{"formula": "hydroxylated α-Al2O3(0001) surface with 15.3 bridging OH groups per nm²", "case": "surface O atom (bonded to Al, and to Ta of the adsorbate; 0.4 Å above the adsorbate-free surface's top heavy atom) beside the adsorbed product of the step O-H* + Ta(NMe2)5 → O-Ta(NMe2)4* + HNMe2, coverage 0.73 per nm²", "xc": "r2SCAN+rVV10", "remark": "the product may have lower forms", "bond distance R(O–Al) [Å]": 1.89, "O–Ta bond length to the adsorbate [Å]": 1.87}